Calculated properties

amorphous InGaZnO4, O atom (bonded to 2 In and 1 Zn; 3.98 Å from the defect) at an O vacancy holding one H (charge -1; as H on metal; the missing O was bonded to 3 In and 1 Zn; nearest metals In at 2.1 Å, Zn at 2.3 Å, In at 2.5 Å, In at 2.8 Å and Ga at 3.0 Å); r2SCAN (remark: such values missed their lab check; a learned potential made the glass; it may ionize in a larger cell; metals trap two of the electrons, and in HSE06 such forms are almost never as stable as charge +1; includes a lasting rearrangement of the glass); ¹⁷O C_Q 5.23 MHz; ηQ 0.32